{"formula": "tetragonal TiIr2Al", "sg": "#139", "xc": "HSE", "E_form [eV atom⁻¹]": -1.20}